First-principles data

## SnCd$_{3}$Se$_{4}$ (I$\bar{4}$2m), uniaxial strain ε = +2% along [100]
r2SCAN meta-GGA results
remark: without LO-TO splitting
highest zone-center phonon frequency: 174 cm-1

## Ca$_{3}$Te$_{2}$Se (Immm)
DFT (PBEsol) results
remark: without LO-TO splitting
highest zone-center phonon frequency: 197 cm-1